compound & symmetry & system & method & remark & result \\
\hline
H-transfer step from adsorbed MoO(OH)I2 to the Mo(111) surface, MoO(OH)I2* → MoO2I2* + H* & - & - & harmonic transition-state theory on r2SCAN+rVV10//rev-vdW-DF2 & the same calculation in rev-vdW-DF2 missed its lab check on barriers & log10 of the forward rate constant in s⁻¹ (200 °C) 0.4; log10 of the forward rate constant in s⁻¹ (300 °C) 2.5; log10 of the forward rate constant in s⁻¹ (400 °C) 4.0 \\
c-indium oxide & - & complex formed by fluorine substituting for oxygen and an indium vacancy, 6-coordinate In site, mean In–O bond length 2.19 Å, spin-only moments 1 μB (charge -1) and 0 μB (charge -2) & DD-r2SCAN & one charge is never the lowest (negative U) & mass-weighted displacement ΔQ between the charge states (-1/-2) 3.30 amu^½ Å; largest displacement of an atom between the charge states (-1/-2) 0.18 Å \\
hydroxylated wurtzite ZnO(10-10), with 3.0 terminal OH, 3.0 bridging OH and 3.0 H2O per nm² of surface & - & Hf atom (in C6H18HfN3; bonded to 3 N, and to 2 O of the surface) of the adsorbed product of the step O-H* + Hf(NMe2)4 → O-Hf(NMe2)3* + HNMe2, at a coverage of 0.75/nm² & HSE06 ΔSCF on r2SCAN+rVV10 geometries & its lab check passed, but had no case like this; its calibration, in a metal, may not carry over; the product may have lower forms; less sure for a transition metal in a compound & core-level Hf 4f7/2 binding energy (from the vacuum level of the adsorbate-free surface, calibrated to one measured line) 19.96 eV \\
Al3Ru2 & I4/mmm & free-standing 2.14 nm thick (001) film, 15 atomic planes, both surfaces ending in Al 1.26 Å above the adjacent Ru plane as cut & PBEsol on rescaled r2SCAN geometries & this method missed its lab check on elements' work functions & work function 3.35 eV \\
monoclinic hafnium oxide & - & complex formed by strontium substituting for hafnium and an oxygen vacancy, ground-state configuration in each charge state & DD-r2SCAN & not checked against measurements & transition level above valence band (0/-1) 4.78 eV; pressure coefficient of the transition level's height above the valence band (0/-1) 3 meV/GPa; pressure coefficient of the transition level's depth below the conduction band (0/-1) 5 meV/GPa \\
the aqueous cleavage of the Ge-Si bond of GeH3-SiH3 (a cluster model of SiGe) by F⁻ with NH4⁺ & - & 3 further explicit waters, etchant at 1 mol/L, its parts already together, an alternative to the lowest path found, direct path with no adduct & DLPNO-CCSD(T)/CBS//B3LYP-D4 plus ωB97M-V/SMD solvation & this method missed its lab check; rough, as a constrained structure stands in for a saddle; ωB97M-V's barriers for Ge and SiGe are far above those from measured etch rates & Gibbs energy barrier at 25 °C (largest rise from the reactants or any minimum reached first) 188.3 kJ/mol \\
4H-silicon carbide & P63mc & nickel interstitial defect, 4H polytype, charge +1, 1 unpaired electron, no free-carrier scattering, direction-averaged & r2SCAN + T-matrix and Boltzmann transport & this method missed its lab check on dopants that give free carriers; the defect's scattering is probably a little low; leaves out scattering by the defect's spin or reorientation; rough, as its electronic state depends on the k-points & threshold defect concentration (lowering the lattice thermal conductivity at 300 K by 10%) 2.4e+18 cm⁻³; threshold defect concentration (lowering the lattice thermal conductivity at 300 K by 50%) 4.4e+19 cm⁻³ \\
bilayer of GaSe-type Ga2SSe (Se-Ga-Ga-S from the bottom) on SnS2 midway between AbC AccA and AbC BaaB stacking & - & stacking notation starts at the bottom, capitals mark anions, common in-plane lattice imposed on the layers & rev-vdW-DF2 & not checked against measurements; sensitive to the choice of valence shells & energy relative to AbC AccA stacking 19.25 meV per unit cell; interlayer spacing between the facing atomic planes 3.221 Å \\
gallium nitride & - & complex formed by aluminum substituting for gallium and fluorine substituting for nitrogen, charge +1, spin 1/2, about Cs symmetry, nucleus: Ga with 4 N at 1.94 to 1.95 Å, 3.13 Å from the atom with the most spin, mean of 2 alike & HSE06 & this charge is never the stable one; the isotropic part lacks core polarization & isotropic ⁶⁹Ga hyperfine coupling a 53.6 MHz; axial ⁶⁹Ga hyperfine coupling b (A∥ = a + 2b) 2.54 MHz \\
GaF3(01-12) + 1 GaF3 unit & - & reaction Ga* + 3 F* + PMe3(g) → GaF3(PMe3)(g) at the added Ga atom (originally bonded to 6 F), periodic surface cell, 2.01 nm² in area & RPBE//r2SCAN+rVV10 & not checked against measurements & overall reaction energy per atom removed -0.44 eV \\
O interstitial near the m-HfO2(001)/a-SiO2 interface & - & z = 0.1 Å into a-SiO2 (z = 0 at interface 2), nearest bonded atoms 2 Si at q = 0 and 2 Si at q = -2 & r²SCAN & one site in one model; one charge is only metastable; includes a wider rearrangement of the stack; the defect moves or rebonds away from this site; its depth differs with its charge; the same calculation in HSE06 missed its lab check & transition level above valence band of monoclinic HfO2 (-1/-2) -0.57 eV \\
HZO & Pc & complex formed by nitrogen substituting for oxygen and nitrogen substituting for oxygen, chemically ordered alloy, most stable configuration at every charge state & HSE06 & the spin is unsure; the supercell may bias an open shell's anisotropy; its two charges lie on unlike sites or axes; not checked against measurements & transition level above the valence band top at a hydrostatic volume change of -1.5% (+2/+1) 2.282 eV; transition level above the valence band top at a hydrostatic volume change of +1.5% (+2/+1) 2.374 eV; transition level above the valence band top at -2% biaxial strain in the (001) plane (+2/+1) 2.216 eV; transition level above the valence band top at +2% biaxial strain in the (001) plane (+2/+1) 2.425 eV; transition level above the valence band top at -1% strain under uniaxial stress along [100] (+2/+1) 2.273 eV; transition level above the valence band top at +1% strain under uniaxial stress along [100] (+2/+1) 2.375 eV \\
Pca2₁ ZrO2 with Y on 3.12% and V on 3.12% of the cation sites & - & no applied stress, one quasirandom Zr30YVO64 supercell, single-domain homogeneous reversal by way of the T phase (P4_2/nmc) & LDA & not checked against measurements & energy of the reversed state relative to the start, with the dopants left in place -4.0 meV per formula unit; spontaneous polarization (half the charge switched along c) 52.2 μC/cm² \\
Q³ α-cristobalite SiO2(101) surface (4.9 SiOH nm⁻²) & - & band of the Si-O stretch of O bonded to Hf and Si (mixed with the Hf-O stretch of O bonded to Hf and Si; one mode per cell) at the reacting site before the step Hf-O-H* + Hf(NMe2)4 → Hf-O-Hf(NMe2)3* + HNMe2 (earlier: HfCl4 binds at O-H and loses Cl as HCl, then H2O replaces the grafted group's Cl with OH, releasing HCl (three times)), computational cell 1.6 nm² in area & GGA-PBEsol & not checked against measurements; rough, from few k-points & infrared intensity (per cell, summed over both in-plane directions) 34 km/mol \\
gas-phase formation of MoO2(PH2)Br and HBr from MoO2Br2 and PH3 by protonolysis & - & - & ωB97X-D3(BJ) & - & activation entropy at 298 K and 1 bar (from separated reactants, singlet path) -142.3 J/(mol K); zero-point contribution to the activation enthalpy (from separated reactants, singlet path) -2.5 kJ/mol \\
I-modified (100) Si (2×1 reconstruction, starting termination of one H per dimer atom, 1.7 I-for-H substitutions per nm²) & - & recoil ejection of SiI from the surface, entire SiI fragment knocked perpendicularly away from the surface, initially held by 3 Si–Si bonds with its Si atom 2.28 Å lower than the highest atom, lateral cell area 1.18 nm², 0 K & r2SCAN molecular dynamics & not checked against measurements; it's so stretched that it may come apart & outward kinetic energy left to the SiI once it has escaped (estimated after a recoil of 34.86 eV) 24.43 eV \\
hexagonal boron nitride & - & complex formed by carbon substituting for nitrogen and carbon substituting for nitrogen, at the measured lattice, charge -1, spin 1/2, about C2v symmetry, nucleus: N with 3 B at 1.41 to 1.45 Å, 2.58 Å from the atom with the most spin & r2SCAN on HSE06 geometries & in a test radical the isotropic part was over 25% off the all-electron value & isotropic ¹⁴N hyperfine coupling a -0.83 MHz; axial ¹⁴N hyperfine coupling b (A∥ = a + 2b) -0.27 MHz \\
amorphous gallium zinc oxide (1:5 Ga:Zn) with one O replaced by F & - & O site originally coordinated by Ga (1.87 Å) and three Zn (2.02, 2.03 and 2.12 Å) & HSE06 & a learned potential made the glass; not checked against measurements; one site in one model; includes a lasting rearrangement of the glass & reaction energy of filling the O vacancy (negative if favourable) (from ½F2, charge 0 when empty and +1 when filled, Fermi level at the conduction band minimum) -4.94 eV; reaction energy of filling the O vacancy (negative if favourable) (from ½F2, charge +2 when empty and +1 when filled, Fermi level at the conduction band minimum) -5.03 eV \\
a-GaZnO (Ga:Zn = 2:1) & - & Ga atom (bonded to 4 O; 3.49 Å from the defect) at an O vacancy (charge +2; the missing O was bonded to 2 Ga and 1 Zn; nearest metals Zn at 2.2 Å, Ga at 2.7 Å, Ga at 3.3 Å, Ga at 3.5 Å and Zn at 3.5 Å) & r²SCAN & not checked against measurements; a learned potential made the glass; without the cell's charged background, about 0.2 eV higher per unit of positive charge; with the core hole its sign may differ & initial-state Ga 1s binding-energy shift (relative to its element's mean in the defect-free film) 0.51 eV; initial-state Ga 1s binding-energy shift (relative to the same atom without the defect) 0.36 eV \\
bare Pt(111) & - & ordered monolayer of the carboxylic acid C12H24O2 (R-COOH → RCOO* + ½ H2, R = undecyl), 4.28 molecules per nm², 2 per cell & rev-vdW-DF2 & this kind of calculation missed its lab check; such changes were mostly too negative & change in work function on coating -2.01 eV \\
H3O⁺-assisted hydrolysis of Si(OSiH3)2F–OSiH3 (a cluster mimicking SiO2) at the Si–O bond in water & - & 3 additional explicit H₂O, etchant at 1 mol L⁻¹, alternative pathway (associative) rather than the lowest found & DLPNO-CCSD(T)/CBS//B3LYP-D4 plus ωB97M-V/SMD solvation & this method missed its lab check; probably too high, as the hydronium must stay beside the bond & Gibbs energy barrier at 25 °C (largest rise from the reactants or any minimum reached first) 103.6 kJ/mol \\
amorphous In-Ga oxide (In:Ga = 1:5) & - & O atom (bonded to 1 In and 2 Ga; 2.94 Å from the defect) at interstitial H (charge +1; as a hydroxyl; nearest metals Ga at 2.3 Å, Ga at 2.5 Å, In at 2.5 Å, Ga at 2.6 Å and Ga at 3.0 Å) & HSE06 on r2SCAN geometries & such values missed their lab check; a learned potential made the glass & quadrupole coupling C_Q of ¹⁷O 6.57 MHz \\
scission of the Sn-O linkage in Sn(OH)3-OZn(OH)(H2O)2, a cluster model for an oxide containing In, Ga, Zn or Sn such as IGZO or ITO, by H3PO4 in water & - & explicit solvation by 3 further H2O, 1 mol dm⁻³ etchant, mechanism in which the metal first coordinates the new ligand & r2SCAN-D4/SMD//B3LYP-D4 & this method missed its lab check; includes the metal's uptake of water; the metal may hold too few waters; forms with a further bridge, which can be much lower, were left out & Gibbs energy of the first transition state relative to the separated reactants (Sn-O forms, 25 °C) -115.7 kJ/mol; Gibbs energy of the first intermediate relative to the separated reactants (with the bond whole and a new group other than water on the metal, 25 °C) -172.0 kJ/mol; Gibbs energy of the second intermediate relative to the separated reactants (with the bond whole and a new group other than water on the metal, 25 °C) -139.0 kJ/mol; Gibbs energy of the third transition state relative to the separated reactants (Sn-O breaks, 25 °C) -124.8 kJ/mol; Gibbs energy of the product complex relative to the separated reactants (25 °C) -148.5 kJ/mol \\
a-InGaZnO (In:Ga:Zn = 3:2:1) & - & O atom (bonded to 2 In and 1 Ga; to 2 In and 2 Ga without the defect; 3.14 Å from the defect) at an O vacancy (charge +2; the missing O was bonded to 1 In, 2 Ga and 1 Zn; nearest metals Zn at 2.4 Å, Ga at 2.5 Å, In at 2.8 Å, Ga at 2.9 Å and Ga at 3.5 Å) & HSE06 on r2SCAN geometries & such values missed their lab check; a learned potential made the glass & quadrupole coupling C_Q of ¹⁷O 3.79 MHz \\